First-principles data

transition-state theory on ωB97M-V//r2SCAN+rVV10 run on a-Si3N4 with an areal density of 4.3 per nm² for NH2 and 4.3 per nm² for NH, reaction N-H* + Mo(NtBu)2(NMe2)2 → N-Mo(NtBu)2(NMe2)* + HNMe2 (Mo(NtBu)2(NMe2)2 = bis(tert-butylimido)bis(dimethylamido)molybdenum) at a full inhibitor layer of acetic acid (bound by AcOH + NH2* → C2H3O2* + NH3; 4.3 per nm²), less one molecule per cell,, supercell area 1.16 nm², p_gas = 10 Pa (remark: not checked against measurements; an unconfirmed saddle; its edge-sharing tetrahedra may be unusually reactive; one patch of a glass that a learned potential made; the separated products may be too high; the slab has a lower form; with estimated vibrations) finished: log10 of the net turnover frequency in s⁻¹ at 150 °C, neglecting competing reactions = -12.1, log10 of the net turnover frequency in s⁻¹ at 250 °C, neglecting competing reactions = -11.1, log10 of the net turnover frequency in s⁻¹ at 350 °C, neglecting competing reactions = -10.3
HSE06 (relaxed in HSE06) run on interstitial H in non-crystalline Ga-Zn oxide of metal ratio Ga:Zn = 5:1, number of atoms: 174, sample index: 6 (remark: a learned potential made the glass; not checked against measurements; the RPA puts such levels lower in energy) finished: +1/-1 charge-state transition level measured downward from the CBM (each charge at its preferred site, non-hydride configurations excluded at -1) = -0.45 eV, E_C − ε(+1/-1) with each charge state at its lowest-energy site = -0.31 eV
r2SCAN on r2SCAN+rVV10 geometries run on substrate-free ZrO2 film with a thickness of 8 cation layers, cut parallel to the (011) plane of the polar Pca21 crystal, polar axis along c, under +1.5% biaxial strain, clean surfaces labeled by the as-cut polarization (remark: not checked against measurements; the film left that phase as it relaxed, and what it became depends on the search) finished: slab excess energy over the equally strained bulk, divided by the combined area of both faces = 1.315 J/m², ΔE vs. unstrained bulk m-phase (P21/c) = 460.4 meV per cation, vacuum level difference between the polar faces (positive minus negative) = 0.01 eV
rev-vdW-DF2 run on CH3CH2CH2C adsorbed on Ru(0001) (remark: this method missed its lab check) finished: reaction energy of formation from gaseous CH4 and gaseous H2 = 1.89 eV
r2SCAN+rVV10 run on single sulfur atom on a suspended graphene membrane with one carbon atom missing (remark: barely checked against measurements) finished: E(host) + E(free atom) − E(host + atom) at the lowest-energy site = 7.13 eV
r²SCAN run on cubic scandium oxide, B diffusing interstitially, path: the lowest for long-range travel, charge +3 (remark: not checked against measurements) finished: migration energy barrier = 2.24 eV
r2SCAN+rVV10 run on Si dangling bond back-bonded to two Si and one O near the interface of the HfO2/SiO2/Si(001) stack, 0.5 Å into the Si from interface 4, the lower (001) face of Si against SiO2, total charge 0, reaction: Si-H + H′2 → Si-H′ + HH′ (remark: one path at one site in one model; the reactants have a lower arrangement; the same calculation in HSE06 missed its lab check) finished: initial state (IS) energy with the noninteracting neutral passivated defect and H2 gas molecule as the reference = 0.42 eV
harmonic transition-state theory on RPBE//rev-vdW-DF2 run on C2H4* → 2 CH2* on Al/Co-terminated CoAl(110) (remark: the program warned about an electronic state) finished: decadic logarithm of the forward rate coefficient in s⁻¹ at 200 °C = 1.1, decadic logarithm of the forward rate coefficient in s⁻¹ at 300 °C = 3.3, decadic logarithm of the forward rate coefficient in s⁻¹ at 400 °C = 4.8, lg(k_rev/s⁻¹) at 300 °C, site-normalised, unit coverages = 6.6, log10 of the reactive sticking probability at 300 °C = -8.6
r2SCAN+rVV10 run on wurtzite GaN containing 8.33 at.% yttrium relative to total cations, (0001) monodomain film, in-plane biaxial strain +3%, a single quasi-random Ga44Y4N48 configuration (remark: this method missed its lab check) finished: effective piezoelectric coefficient d33,f of a clamped film along the film normal = 5.29 pm/V
B3LYP-D4/C-PCM with no outer waters run on aqueous species Ga(C3H4N2)2(H2O)4³⁺, octahedral, singlet, ligand bound by 2 ring N, protonated at ring N ×2; ligand, in any protonation state: pyrazole finished: highest ν_harm = 3791 cm⁻¹
r2SCAN+rVV10 run on amorphous Al2O3 with 7.2 OH groups/nm², surface O atom (bonded to 3 Al; accepting an H bond from O; 2.9 Å below the adsorbate-free surface's top heavy atom) beside intact adsorbed GeCl4, areal coverage of 0.90 per square nanometer (remark: one small patch, and a learned potential made the glass; the surface is metastable, as it has a lower form; a bond of the surface opens) finished: minimum O–Al bond length = 1.79 Å, maximum O–Al bond length = 1.93 Å, accepted H-bond length (H···acceptor, O donor) = 1.54 Å
ωB97X-D3(BJ) run on gaseous HfCp(OH)⁻, doublet, anion of: (cyclopentadienyl)(hydroxo)hafnium finished: zero-point energy = 2.560 eV